Calculated properties

formula	space group	case	method	remark	result	measured
Sb2SSeTe	#160	two-dimensional crystal, layer count 3	PBE+D3(BJ)	-	theoretical band gap 0.2 eV	-
Fe-Ni compound Fe3Ni2	#166	-	WC	-	N(E) within ~0.2 eV of E_F 1.116 states/eV per atom; DOS spin polarization near E_F -70.40 %; largest atomic spin magnetic moment 2.727 μB	Fe0.6Ni0.4 (alloy, Fm-3m): ordered moment = 2.44 μB (polycrystal, for Fe, 298 K, disordered, neutron scattering)
iridium silicide (Ir2Si3)	#164	Ge replacing Si (6-fold site), 1 in every 18 substituted	r2SCAN meta-GGA	-	N(E) within ~0.4 eV of E_F 0.217 states/eV per atom	-
W2Ta2GeSi7	#8	neutral Si vacancy defect (site 3 of 7), 36-atom host supercell	r2SCAN meta-GGA	-	N(E) within ~0.4 eV of E_F 0.290 states/eV per atom	-
In2Ga2Se3Te	P3m1	Si substituting for Ga (next to 1 In and 3 Se), 1 in 8	PBE0	-	theoretical highest occupied to lowest unoccupied eigenvalue gap 0.000 eV	-
gallium aluminum arsenide (Ga5AlAs6)	#156	Pb replacing Ga (site 5 of 5), 1 in every 15 substituted	PET-OMAD-S (machine-learned potential)	-	ΔE_sub 1.5 eV	-
sodium silver lithium sulfide (NaAgLi2S2)	#115	-	PET-OMAD-S (machine-learned potential)	-	Debye temperature derived from elastic moduli 262.3 K	-
Cu2InGaO4	P-3m1	(11-20) surface, 4.8 Å film	GGA-PBE	-	average nearest-neighbor distance ⟨d_NN⟩ 1.884 angstrom; film thickness measured between the outermost atomic centers 3.363 angstrom; shortest interatomic contact 1.823 angstrom	-
A-type Y2O3	#164	neutral O vacancy defect (4-fold site), 30-atom host supercell	HSE06 hybrid DFT	-	theoretical largest gap near E_F 3.550 eV; theoretical highest occupied to lowest unoccupied eigenvalue gap 1.924 eV	undoped Y2O3 (cubic, Ia-3): band gap = 5.6 eV
indium gallium magnesium oxide (InGaMgO4)	#160	(11-20) slab, t_film = 6.7 Å	r2SCAN meta-GGA	doubtful: it includes the strain energy of another functional's geometry	surface energy 1.3 J/m^2	-
chromium niobium sulfide (CrNbS4)	#8	two-dimensional crystal, thickness 1 layer	PET-OMat-S (machine-learned potential)	doubtful: it includes the strain energy of another functional's geometry	formation enthalpy -0.8 eV per atom	-
Sb2OTe2	#12	two-dimensional crystal, thickness 1 layer	PBE+D3	-	electron effective mass m* 0.79 m_0	-